Simulation summary

| Crystal | Space group | Case | Functional | Remark | Result |
|---|---|---|---|---|---|
| Ca2LaY(1 1 0) | P4mm | 5.3 Å thick film | vdW-DF-cx | doubtful: it includes the strain energy of another functional's geometry | surface energy 0.91 J/m² |
| Ca3SnPb2Hg3O6Cl6 | Cm | - | WC | - | electron effective mass 0.64 electron masses |